Calculated properties

Calculations on KRbSn₂SO₂ [C2/m] with SCAN (remark: doubtful: it includes the strain energy of another functional's geometry) yield an energy of mixing from KRbSn2O3 and KRbSn2S3 in the R-3m structure of 17.18 meV/atom. With r2SCAN0, we obtain for KRbSn₂S₂O [C2/m] (remark: doubtful: it includes the strain energy of another functional's geometry) an energy of mixing from KRbSn2O3 and KRbSn2S3 in the R-3m structure of -3.788 meV/atom.